Computed values

Task: estimate the HSEsol result for the (1 0 0) surface plane of tetragonal AgKSe (space group P4/nmm, #129) (4.4 Å film).
Answer: calculated band-gap energy 1.35 eV

Q: What does HSE06 give for tetragonal CoCrTa$_{2}$ (space group P4/mmm, #123)?
A: The calculated band-gap energy is 0.00 eV.

Task: estimate the HSE06 result for hexagonal Rh$_{3}$Ta (space group P6$_{3}$/mmc, #194).
Answer: calculated band-gap energy 0.00 eV

Task: estimate the M06-HF result for cubic BiIrTe (space group P2$_{1}$3, #198).
Answer: calculated band-gap energy 4.98 eV

Q: What does rev-vdW-DF2 give for the (001) surface of Au2CuSn4 (space group C2/m) (5.9 Å film)?
A: The calculated band-gap energy is 0.00 eV.

Q: What does HSE06 give for KNaCu2Te2 (space group P-3m1)?
A: The calculated band-gap energy is 1.58 eV.

Task: estimate the HSEsol result for the (1 0 0) surface plane of tetragonal InCuAg$_{2}$S$_{4}$ (space group I$\bar{4}$, #82) (14.0 Å film).
Answer: calculated band-gap energy 0.00 eV

Task: estimate the PBEsol result for the (0 0 1) surface plane of tetragonal Al$_{8}$Ag (space group I4/mmm, #139) (8.0 Å film).
Answer: calculated band-gap energy 0.00 eV

Task: estimate the HSE06 result for a (101)-cut slab of Cu$_{5}$Ta (about 10 Å thick ({301} on the underlying tetragonal axes)).
Answer: calculated band-gap energy 0.00 eV

Task: estimate the HSE06 result for tetragonal In$_{4}$ZrHf$_{3}$N$_{8}$ (space group I4mm, #107).
Answer: calculated band-gap energy 0.00 eV

Q: What does HSE03 give for the (10$\bar{1}$0) surface plane of hexagonal Sn$_{2}$Al$_{3}$RuY$_{3}$ (space group P$\bar{6}$2m, #189) (18.6 Å film)?
A: The calculated band-gap energy is 0.00 eV.

Q: What does HISS+SOC give for the (1 1 0) surface plane of tetragonal AlZn$_{2}$La$_{3}$ (space group P4/mmm, #123) (7.8 Å film)?
A: The calculated band-gap energy is 0.00 eV.

Q: What does r²SCAN give for the (1 1 0) surface plane of monoclinic Al$_{2}$Cu$_{4}$Sr$_{3}$ (space group C2/m, #12) (16.0 Å film)?
A: The calculated band-gap energy is 0.00 eV.

Task: estimate the optB86b-vdW result for the (1 0 0) surface plane of orthorhombic YB (space group Cmcm, #63) (8.8 Å film).
Answer: calculated band-gap energy 0.00 eV

Q: What does LDA give for the (100) surface of Ir3Zn (space group Imm2) (4.1 Å film)?
A: The calculated band-gap energy is 0.00 eV.

Task: estimate the r²SCAN result for orthorhombic Ga$_{2}$Pt$_{2}$Mg (space group Pmmn, #59).
Answer: calculated band-gap energy 0.00 eV